Simulation summary

With r2SCAN meta-GGA, we obtain for C at the Mg position in MgAl2O4 spinel in Fd-3m, No. 227 a nearest-neighbour C–O distance, charge state -2 of 1.30 Å and a Δr(C) from the lattice site, q = -2 of 1.71 Å. With r2SCAN meta-GGA, we obtain for C on Hf's site in HfZrO4 in Cmmm a nearest-neighbour C–O distance, charge state +4 of 1.29 Å, a Δr(C) from the lattice site, q = +4 of 1.22 Å, a nearest-neighbour C–O distance, charge state +1 of 1.30 Å, a Δr(C) from the lattice site, q = +1 of 1.20 Å, a nearest-neighbour C–O distance, charge state -2 of 1.28 Å and a Δr(C) from the lattice site, q = -2 of 1.82 Å. Calculations on C on Ge's site in alpha-quartz GeO2 in P3121 with HSE06 hybrid DFT (remark: this charge state isn't settled) yield a nearest-neighbour C–O distance, charge state +1 of 1.27 Å, a Δr(C) from the lattice site, q = +1 of 0.70 Å, a nearest-neighbour C–O distance, charge state 0 of 1.38 Å and a Δr(C) from the lattice site, q = 0 of 0.12 Å. Calculations on a C interstitial in C-type Y2O3 with HSE06 hybrid DFT yield a nearest-neighbour C–O distance, charge state +4 of 1.28 Å, a nearest-neighbour C–O distance, charge state +2 of 1.31 Å, a nearest-neighbour C–O distance, charge state +1 of 1.42 Å, a nearest-neighbour C–O distance, charge state 0 of 1.30 Å, a nearest-neighbour C–O distance, charge state -1 of 1.37 Å and a nearest-neighbour C–O distance, charge state -2 of 1.49 Å.